Simulation summary

Crystal, Symmetry, Case, Theory, Remark, Result, observed
Sn3Se5S, -, sheet, HSE03, -, calculated VBM–CBM gap 1.35 eV, -
antifluorite sodium oxide, -, sheared by +1.5% between the [001] and [110] axes, DFT (PBEsol), -, strain energy per atom 0.249 meV/atom; τ_shear 0.387 GPa, -
ordered AlP0.25As0.75, Pmm2, -2.4% isotropic strain within the (001) plane, DFT (PBEsol), -, conduction-band effective mass 0.30 m_e, -
GeBi2Sb2Se7, P3m1, -, DFT-LDA, doubtful: it includes the strain energy of another functional's geometry, E_f -0.28 eV/atom, -
Cu4HgCdSi2Se8, Pm, -, mBJ, -, calculated VBM–CBM gap 0.80 eV, -
LiAl7, P-6m2, -, MACE-MPA-0 (machine-learned potential), -, elastic stiffness constant C44 9.61 GPa; Hill-averaged Poisson ratio 0.386; longitudinal sound velocity vl (polycrystalline) 5.982 km s⁻¹; aggregate shear-wave velocity VS 2.576 km s⁻¹; Debye temperature derived from elastic moduli 340.9 K, -
ordered W0.5Mo0.5O3, -, "2D slab, +3% in-plane biaxial strain", PET-OMat-S (machine-learned potential), -, strain energy per atom 21.91 meV/atom; mean in-plane 2D stress (positive = tensile) 5.718 N/m, -
perovskite calcium titanate, Pnma, +1% isotropic strain within the (001) plane, LAK, -, calculated VBM–CBM gap 2.96 eV, "unstrained CaTiO3 (perovskite, Pnma): band gap 3.5 eV (approximate)"
germanium monosulfide (GeS), -, 2D slab, HSE06@PBE, -, calculated VBM–CBM gap 1.96 eV, -
Al2InGaN4, P4/mmm, -, DFT (PBEsol), doubtful, reciprocal of the direction-averaged inverse hole effective mass 0.485 m_e, -
VTaCSi, R3m, at 10 GPa, PET-OMat-S (machine-learned potential), -, volume per atom 12.3 Å3/atom, -
ZrSi5N8, Pm, +1.5% isotropic strain within the (010) plane, DFT (PBE), -, largest Si–ligand distance in the first coordination shell 1.858 Å; strain perpendicular to the (010) plane -0.622 %, -